DFT results

optB88-vdW//rev-vdW-DF2 gives C2H4(ads) on CoSi(100) with Co/Si termination (remark: the same calculation in rev-vdW-DF2 missed its lab check) a binding energy to the surface (negative if bound) of -1.27 eV and a formation energy with CH4(g) and H2(g) as reference states of 1.05 eV.
optB88-vdW//rev-vdW-DF2 predicts that the reaction RhO(cod)* → Rh(cod)* + O* on Rh(111) (cod: 1,5-cyclooctadiene) (remark: the same calculation in rev-vdW-DF2 missed its lab check) has an activation energy from the adsorbed reactant of 0.11 eV.
ωB97M-V//r2SCAN+rVV10 predicts that octafluorocyclobutane adsorbed on Si0.5Ge0.5(100)-(2×1), with one H on each dimer atom (coverage 0.82 per nm², intact) (remark: not checked against measurements; one random arrangement of the alloy) has a ΔE_ads (negative means binding) of -0.35 eV.
PBE0-D3(BJ) gives gaseous LaCl3 a d_La-Cl (central atom-ligand bond) of 2.573 Å, an intrinsic atomic orbital charge on the central La of 1.20 e and a QTAIM charge on the central La of 2.11 e.
optB88-vdW//r2SCAN+rVV10 predicts that the reaction MoOF4 → MoOF3* + F* on amorphous HfO2 surface with an OH density of 6.7 nm⁻² (1.19 nm² surface unit cell) (remark: r2SCAN+rVV10 missed its lab check on barriers; a higher saddle may lie on the way; includes a rearrangement of the surface; one patch of a glass that a learned potential made; other bonds change too; the adsorbed molecule has a nearly broken bond) has a barrier height measured from the adsorbed state of 0.87 eV.
ωB97M-V/SMD//B3LYP-D4 gives INT2 for Si–O bond cleavage in Si(OH)F2-OSiH3 (SiO2 cluster model) by aqueous HF2⁻ (2 further explicit waters, etchant at 1 mol/L, associative path; at this point: adduct) a Wiberg bond index of the Si–O bond to the leaving group of 0.55, an IAO charge on the central Si atom of 1.98 e and a net atomic charge of the leaving O from IAO population analysis of -1.02 e.
r2SCAN-D4//ωB97X-D3(BJ) predicts that the gas-phase dissociative electron attachment e⁻ + TiF2(NMe2)2 → TiF(NMe2)2 + F⁻ (remark: not checked against measurements) has a thermodynamic threshold energy at 0 K of 3.00 eV.
DFT (r2SCAN) gives interstitial O2 in an amorphous In–Ga–Zn oxide with atomic ratio In:Ga:Zn = 2:3:1 (charge -2, as a peroxide ion, with O bonded to Ga at 1.97 Å, In at 2.20 Å, and O bonded to Ga at 1.97 Å, Ga at 2.10 Å, In at 2.51 Å) (remark: a learned potential made the glass) an oxygen–oxygen bond length of 1.472 Å, a highest harmonic vibrational frequency of the defect atoms (host fixed) of 879 cm^-1 and a mean q_Bader of that O of -0.73 e.
DFT (r2SCAN) gives monoclinic P21/c ZrO2 co-doped with In (12.5%) and Ta (12.5%) on the cation sublattice (zero pressure, one Zr24In4Ta4O64 SQS) (remark: not checked against measurements) an energy difference from the polar Pca2_1 phase, E − E(Pca2_1) of -38.8 meV per formula unit.
scalar-relativistic Hartree-Fock gives a single gas-phase pair of neutral Si and Y atoms (lowest state found, impact parameter b = 0, vs. E_cm) (remark: not checked against measurements) a minimum approach distance at an energy of 1 eV of 2.063 Å, a minimum approach distance at an energy of 3 eV of 1.911 Å, a minimum approach distance at an energy of 10 eV of 1.612 Å, a minimum approach distance at an energy of 30 eV of 1.336 Å, a minimum approach distance at an energy of 100 eV of 1.041 Å and a minimum approach distance at an energy of 300 eV of 0.756 Å.
HSE06 on r2SCAN+rVV10 geometries gives Y,Si-codoped t-HfO2 (P42/nmc) with 6.25% Y and 3.12% Si on the cation sublattice and 1.56% of O sites vacant for charge compensation (zero pressure, one Hf29Y2SiO63 SQS) (remark: not checked against measurements) a calculated bandgap energy (counting any defect levels) of 6.1 eV.
LAK on r2SCAN geometries predicts that InGaZnO4 (R3m) with Zr on 11.1% of the Zn sites (1.4×10²¹ cm⁻³) (crystal with Ga and Zn in separate layers, periodic array of neutral dopants, at the undoped r2SCAN lattice, no spin-orbit coupling) (remark: not checked against measurements) has an E_F − E_C (undoped host with the same number of electrons in jellium) of 1.855 eV.
a collision-limit estimate on ωB97M-V//PBE0-D3(BJ) predicts that the gas-phase reaction TeMe(nPr) → TeMe + nPr (remark: not checked against measurements; spin-orbit coupling is treated only roughly) has a log10 k_∞ (s⁻¹), upper bound, 200 °C of -4.2, a log10 k_∞ (s⁻¹), upper bound, 300 °C of -0.2 and a log10 k_∞ (s⁻¹), upper bound, 400 °C of 2.6.
HISS predicts that near-interfacial V_O defect with one H atom added, a-SiO2 on a-InGaZnO4, model #2 (in the amorphous SiO2, 5.7 Å away from interface 1) (remark: one site in one model; the passivant doesn't stay bonded at the defect; its depth differs with its charge; not checked against measurements) has a binding energy with respect to atomic H (positive = exothermic binding) at E_F = E_V of amorphous InGaZnO4 of 5.64 eV and an E_b(H) at E_F = midgap of a-InGaZnO4 (vs. free H atom, E_b > 0 means bound) of 3.87 eV.
DFT-LDA gives wurtzite GaN with Ca on 8.33% of the cation sites and Zr on 8.33% of the cation sites ((0001) film at +2% biaxial strain, one quasi-random Ga40Ca4Zr4N48 cell) (remark: not checked against measurements) a lattice constant a of 3.304 Å and a c of 5.105 Å.
hybrid DFT (HSE06) gives W_Ga defect near the interface between amorphous HfO2 and the amorphous InGaZnO4 beneath it (in the amorphous InGaZnO4, 2.8 Å away from interface 1) (remark: one site in one model; shallow levels aren't counted) a stable charge state q for any E_F in the a-InGaZnO4 gap of 3 e.
rev-vdW-DF2 predicts that SiH2* dissociation to SiH* + H* over the Ru/Si-terminated CsCl-type RuSi(110) slab (remark: this method missed its lab check) has an activation energy from the adsorbed reactant of 0.44 eV.
r2SCAN-D4//PBE0-D3(BJ) gives the gas-phase reaction BMe3 + NH3 → BMe2(NH2) + CH4 (remark: not checked against measurements; the barrier from the reactants' complex may be much higher) a ΔH^‡ at 298 K for one step, referenced to isolated reactants of 81.4 kJ mol⁻¹.
r2SCAN+rVV10 gives rutile TiO2 with 2 Ga for Ti and 1 Mo for Ti in 8 formula units (lowest arrangement found, stress-free, space group Imm2) (remark: not checked against measurements) an average bond length d_av of Ti of 1.937 Å, a smallest nearest-neighbor distance around Ti of 1.828 Å, an effective coordination number of Ti of 5.6, a maximum Ti displacement from the ideal position of 0.19 Å, an average bond length d_av of Mo of 1.881 Å and a smallest nearest-neighbor distance around Mo of 1.790 Å.
DFT-LDA gives rutile TiO2 ((100) film clamped to the lattice of SnO2, space group Pnn2, the ideal rutile cell's axes) (remark: not checked against measurements; undoped rutile TiO2 comes out much too soft) an average polar displacement of Ti along a of 0.000 Å, a site-averaged Ti polar displacement δ_b of 0.000 Å and an avg. Ti polar shift ∥ c of 0.286 Å.
rev-vdW-DF2 gives the band of the O-H stretch of OH bonded to Ru and Si (one mode per cell) at the reacting site after the step O-H* + RuCp2 → O-Ru(C5H5)* + CpH on Q³ α-cristobalite SiO2(101) surface (4.9 SiOH nm⁻²) (1.6 nm² supercell) (remark: not checked against measurements; the product may have lower forms) an infrared intensity per cell for polarization perpendicular to the surface of 6.4 km/mol.
RPBE gives a 5-atom Pt cluster on Ti(0001) (lowest form found, unreacted with the surface) (remark: the same calculation in r2SCAN+rVV10 missed its lab check; a larger cell may hold a lower, longer shape; the slab's magnetism may be an artefact) an energy to remove one atom from the cluster as an isolated adatom of -0.06 eV.
scalar-relativistic r2SCAN predicts that a single gas-phase pair of neutral Zr and Hg atoms (lowest electronic state located, positive if the negative end points away from Hg) has a permanent dipole moment (PDM) at R = 1.4 Å of -2.35 D, a permanent dipole moment (PDM) at R = 1.5 Å of -2.65 D, a permanent dipole moment (PDM) at R = 1.6 Å of -2.67 D, a permanent dipole moment (PDM) at R = 1.8 Å of -2.21 D, a permanent dipole moment (PDM) at R = 2 Å of -1.62 D and a permanent dipole moment (PDM) at R = 2.2 Å of -1.12 D.
transition-state theory on r2SCAN+rVV10 gives the reaction AcOH → OAc* + H* (by O-H scission; AcOH = acetic acid) on pristine Pt(111) (supercell area 1.07 nm², p_gas = 10 Pa) (remark: this method missed its lab check on sticking probabilities; assumes that the H is carried off; its electronic state is in doubt) a log10 of the net rate per site in s⁻¹ at 150 °C, for this reaction in the absence of competing ones of 4.2, a log10 of the net rate per site in s⁻¹ at 250 °C, for this reaction in the absence of competing ones of 3.5, a log10 of the net rate per site in s⁻¹ at 350 °C, for this reaction in the absence of competing ones of 3.0 and a log10 of the net rate per site in s⁻¹ at 450 °C, for this reaction in the absence of competing ones of 2.7.
hybrid DFT (HSE06) predicts that H_O in a-GaZnO (Ga:Zn = 1:5) (average for 6 sites, each surrounded by 1 Ga and 3 Zn, Fermi energy at the conduction band edge, chemical potentials set by ½O2 and ½H2) (remark: a learned potential made the glass; not checked against measurements) has a formation energy in charge state +1 of 3.19 eV.
RPBE ΔSCF on r2SCAN+rVV10 geometries predicts that a surface Ti atom (bonded to 8 Si, and to O of the adsorbate; 0.1 Å above the adsorbate-free surface's top heavy atom) beside intact adsorbed O2 on clean C54-TiSi2(001) slab (adsorption density 0.64 nm⁻²) (remark: its lab check passed, but had no case like this; the thin slab distorts; the surface is metastable, as it has a lower form; at best metastable, as a reacted form is lower) has a binding energy offset of the titanium 2p3/2 photoemission peak from the substrate's own peak of 0.77 eV.
r2SCAN+rVV10 predicts that a shorted capacitor of polar (Pca21) ZrO2 (001) between N-ended VN(111) electrodes (8 cation planes thick, rock-salt VN strained to fit the film, abrupt single-domain model, polarization counted from cubic fluorite, at the interface that the polarization points away from) (remark: not checked against measurements; the electrode is strained by up to 5.0%; an electrode reconstructed; the film reconstructed here) has a 2D density of Zr(film)···V(electrode) close contacts of 16.3 per nm², a shortest Zr(film)–V(electrode) distance of 3.08 Å and an average contact length d_avg from zirconium in the film to vanadium in the electrode of 3.57 Å.
ωB97M-V//ωB97X-D3(BJ) predicts that the gas-phase dissociation MoCp2H2⁻ → MoCp2H + H⁻ (remark: not checked against measurements; the ion is at best metastable) has a dissociation energy (T = 0 K) of 1.49 eV.
RPBE on rescaled r2SCAN geometries gives phosphorus trapped by the ruthenium vacancy in ruthenium aluminide (RuAl) (space group Pm-3m) (remark: not checked against measurements) a base-10 logarithm of the number of vacancies per host atom needed to bind half of the phosphorus atoms at 100 °C of -59.8, a base-10 logarithm of the number of vacancies per host atom needed to bind half of the phosphorus atoms at 400 °C of -33.8 and a base-10 logarithm of the number of vacancies per host atom needed to bind half of the phosphorus atoms at 800 °C of -21.8.
r2SCAN+rVV10 gives 180° domain wall on (010) in ferroelectric orthorhombic Pca2_1 ZrO2 with Gd substituted for Zr at the wall (tetragonal mode preserved across the wall, polar layers in registry, charge state -1, defect at (0, 0, 0) in the nonpolar parent cell, one defect per 54 Å² of wall, wall motion with O remaining inside its cation tetrahedron) (remark: not checked against measurements; the wall slides freely from some places; uncorrected for its images' field, which can attract the wall) a domain-wall step barrier through the defect, easier direction of 0.081 eV, an E_a for the wall step through the defect, harder direction of 0.198 eV, a largest overall uphill energy for the domain wall to get past the defect, easier of the two directions of 0.272 eV and an overall activation energy for the domain wall to cross the defect, harder direction of 0.342 eV.
transition-state theory on ωB97M-V//r2SCAN+rVV10 predicts that HfCl4 adsorbed on a full inhibitor layer of acetic acid (bound by AcOH + OH* → C2H3O2* + H2O; 3.9 per nm²), less one molecule per cell, on amorphous Ta2O5 surface with an OH density of 4.7 nm⁻² (1.27 nm² surface unit cell) (remark: not checked against measurements; one patch of a glass that a learned potential made; the slab has a lower form; with estimated vibrations) has an Arrhenius desorption activation energy of the intact molecule at 250 °C of 2.24 eV, a log10 of the first-order rate constant for molecular desorption in s⁻¹ at 150 °C of -9.2, a log10 of the first-order rate constant for molecular desorption in s⁻¹ at 250 °C of -4.1 and a log10 of the first-order rate constant for molecular desorption in s⁻¹ at 350 °C of -0.6.
HSE06 (partly with r2SCAN force constants) + T-matrix and Boltzmann transport gives Mg_Be in alpha-beryllia (defect charge q = 0, n_def = 1 × 10^20 cm^-3, orientation-averaged) (remark: the same calculation in r2SCAN missed its lab check) a k_L (T = 300 K, boundary scattering length 20 nm) of 46.9 W m-1 K-1, a k_L (T = 300 K, boundary scattering length 100 nm) of 105 W m-1 K-1 and a k_L (T = 300 K, boundary scattering length 1000 nm) of 168 W m-1 K-1.